First-principles data

Ge2V2Te5 (P3m1) | GGA-PBEsol (remark: doubtful) | D(E) averaged from about 0.4 eV below to about 0.4 eV above E_F 0.667 states/eV per atom | spin polarization near the Fermi level 81.55 %
Ti8CN7 (Cmmm, #65), (001) plane strained biaxially by +3% | GGA-PBEsol | D(E) averaged from about 0.4 eV below to about 0.4 eV above E_F 0.418 states/eV per atom